We ran PBEsol+D3(BJ) on SrI2 [Pnma] and found that its computed band gap is 3.7 eV.
When YAlO3 [No. 167] is calculated with HSEsol, the computed band gap is 6.7 eV.